Task: estimate the HSE06 on r²SCAN+rVV10 geometries result for polar orthorhombic (Pca21) Hf$_{0.5}$Zr$_{0.5}$O$_{2}$ with Ni on 9.38% of the cation sites and compensating vacancies on 4.69% of the O sites (stress-free, one quasi-random Zr15Hf14Ni3O61 cell) (remark: not checked against measurements).
Answer: theoretical band-gap energy (counting any defect levels) 4.0 eV

Task: estimate the HSE06 on r²SCAN+rVV10 geometries result for anatase-type TiO$_{2}$ with Hf occupying 1 of the Ti sites in 8 formula units ((101) film at -2% biaxial strain, space group Cm) (remark: not checked against measurements).
Answer: theoretical band-gap energy 3.8 eV

Task: estimate the DFT-HSE06 result for m-ZrO$_{2}$ (P21/c) with 12.5 cat.% Si clustered on adjacent cation sites (stress-free, Zr28Si4O64 cell) (remark: not checked against measurements).
Answer: theoretical band-gap energy (counting any defect levels) 5.1 eV

Task: estimate the HSE06 on r²SCAN+rVV10 geometries result for rutile TiO2 with 1 Ba for Ti and 1 O vacancy in 8 formula units (lowest arrangement found, stress-free, space group Cm) (remark: not checked against measurements; the rutile cell is partly reconstructed).
Answer: theoretical band-gap energy 4.1 eV

Task: estimate the HSE06 on r²SCAN+rVV10 geometries result for polar orthorhombic (Pca21) HfO2 with V on 3.12% of the cation sites and N on 1.56% of the anion sites (stress-free, one quasi-random Hf31VO63N cell, uniform polarization reversal through the tetragonal structure) (remark: the tetragonal structure is distorted).
Answer: theoretical band-gap energy (at the transition state) 3.7 eV

Task: estimate the DFT (LDA) result for Be-alloyed rock-salt MgO containing 2 Be in place of Mg per 16 formula units (one quasi-random cell, (001) film at -1% biaxial strain, space group P1) (remark: not checked against measurements).
Answer: theoretical band-gap energy 5.0 eV

Q: What does HSE06 on r²SCAN+rVV10 geometries give for Lu-substituted wurtzite AlN (8.33% cation-site substitution) ((0001) film at +2% biaxial strain, one quasi-random Al44Lu4N48 cell) (remark: this method missed its lab check)?
A: The theoretical band-gap energy (counting any defect levels) is 4.9 eV.

Q: What does DFT-PBEsol give for dual cation-doped m-HfO$_{2}$ (P21/c) with La on 12.5% and Ce on 6.25% of cation sites and charge-compensating vacancies on 3.12% of O sites (stress-free, one quasi-random Hf26La4Ce2O62 cell) (remark: not checked against measurements)?
A: The theoretical band-gap energy (counting any defect levels) is 1.8 eV.

Q: What does HSE06 on r²SCAN+rVV10 geometries give for tetragonal (P42/nmc) ZrO2 with Y on 12.5% of the cation sites and compensating vacancies on 3.12% of the O sites, with the dopants filling adjacent cation planes in turn, normal to the polar phase's a axis (stress-free, Zr28Y4O62 cell) (remark: not checked against measurements)?
A: The theoretical band-gap energy (counting any defect levels) is 5.6 eV.

Q: What does HSE06 on r²SCAN+rVV10 geometries give for planar-constrained hexagonal h-GaN with 50% of the cations replaced by Er (stress-free, one quasi-random Ga24Er24N48 cell) (remark: this method missed its lab check; 4f levels left out)?
A: The theoretical band-gap energy (counting any defect levels) is 2.1 eV.

Task: estimate the HSE06 on r²SCAN+rVV10 geometries result for 4H-SmAlO$_{3}$ (stress-free, space group P31c) (remark: not checked against measurements; the 4H hexagonal cell's phonons weren't tested; 4f levels left out).
Answer: theoretical band-gap energy 6.0 eV

Task: estimate the HSE06 on r²SCAN+rVV10 geometries result for Ti-doped tetragonal HfO$_{2}$ (P42/nmc) with 6.25% of the cation sites substituted (stress-free, one quasi-random Hf30Ti2O64 cell) (remark: not checked against measurements).
Answer: theoretical band-gap energy (counting any defect levels) 5.2 eV

Q: What does HSE06 on r²SCAN+rVV10 geometries give for polar orthorhombic (Pca21) ZrO$_{2}$ with Sb on 18.8% of the cation sites and compensating vacancies on 4.69% of the O sites (stress-free, one quasi-random Zr26Sb6O61 cell, uniform polarization reversal with oxygen crossing the cation planes, through Pbcm)?
A: The theoretical band-gap energy (at the transition state) is 3.2 eV.

Task: estimate the HSE06 on r²SCAN+rVV10 geometries result for wurtzite GaN with Sc on 33.3% of the cation sites ((0001) film at +3% biaxial strain, one quasi-random Ga32Sc16N48 cell) (remark: this method missed its lab check).
Answer: theoretical band-gap energy (counting any defect levels) 3.2 eV

Q: What does DFT-PBEsol give for Mo-doped polar orthorhombic (Pca2_1) ZrO$_{2}$ with Mo on 6.25% of the cation sites and compensating vacancies on 3.12% of the cation sites (stress-free, one quasi-random Zr29Mo2O64 cell) (remark: not checked against measurements)?
A: The theoretical band-gap energy (counting any defect levels) is 1.9 eV.

Q: What does HSE06 on r²SCAN+rVV10 geometries give for wurtzite AlN with Mg on 16.7% of the cation sites and Hf on 16.7% of the cation sites ((0001) film at -3% biaxial strain, one quasi-random Al32Mg8Hf8N48 cell) (remark: this method missed its lab check)?
A: The theoretical band-gap energy (counting any defect levels) is 3.3 eV.

Task: estimate the r²SCAN+rVV10 result for CaHfO$_{3}$ (perovskite) ((110) film at -2% biaxial strain, space group Pnma) (remark: not checked against measurements).
Answer: theoretical band-gap energy 5.0 eV

Task: estimate the DFT-r2SCAN result for Gd-doped monoclinic HfO$_{2}$ (P21/c) with Gd on 12.5% of cation sites and charge-compensating vacancies on 3.12% of O sites (clamped to the polar phase's (001) plane at +2% biaxial strain, in its own lowest orientation, one quasi-random Hf28Gd4O62 cell) (remark: not checked against measurements; 4f levels left out).
Answer: theoretical band-gap energy (counting any defect levels) 4.2 eV

Q: What does HSE06 on r²SCAN+rVV10 geometries give for monoclinic P21/c Hf$_{0.5}$Zr$_{0.5}$O$_{2}$ doped with 6.25% Ge on the cation sites (clamped to the polar phase's (001) plane at +2% biaxial strain, in its own lowest orientation, one quasi-random Hf15Zr15Ge2O64 cell) (remark: not checked against measurements)?
A: The theoretical band-gap energy (counting any defect levels) is 5.3 eV.

Q: What does HSE06 on r²SCAN+rVV10 geometries give for monoclinic P21/c ZrO$_{2}$ doped with 6.25% Ce on the cation sites (clamped to the polar phase's (001) plane at 0% biaxial strain, in its own lowest orientation, one quasi-random Zr30Ce2O64 cell) (remark: not checked against measurements)?
A: The theoretical band-gap energy (counting any defect levels) is 4.2 eV.

Task: estimate the HSE06 on r²SCAN+rVV10 geometries result for monoclinic P21/c HfO$_{2}$ doped with 6.25% Ti on the cation sites (clamped to the polar phase's (111) plane at 0% biaxial strain, in its own lowest orientation, one quasi-random Hf30Ti2O64 cell) (remark: not checked against measurements; the monoclinic phase is strongly distorted).
Answer: theoretical band-gap energy (counting any defect levels) 5.0 eV

Q: What does DFT-HSE06 give for Ce-doped tetragonal ZrO$_{2}$ (P42/nmc) with 18.8% of the cation sites substituted (stress-free, one quasi-random Zr26Ce6O64 cell) (remark: not checked against measurements)?
A: The theoretical band-gap energy (counting any defect levels) is 4.1 eV.

Q: What does r²SCAN+rVV10 give for Ruddlesden-Popper Sr4Ti3O10 ((001) film at +3% biaxial strain, space group Aea2) (remark: not checked against measurements; the Ruddlesden-Popper cell can't hold tilts that may lower it)?
A: The theoretical band-gap energy is 2.6 eV.

Q: What does HSE06 on r²SCAN+rVV10 geometries give for polar orthorhombic (Pca21) Hf0.5Zr0.5O2 with La on 6.25% of the cation sites and F on 3.12% of the anion sites (stress-free, one quasi-random Hf15Zr15La2O62F2 cell, lowest unconstrained path found for polarization reversal in 32 formula units) (remark: the saddle is unconfirmed)?
A: The theoretical band-gap energy (at the transition state) is 5.8 eV.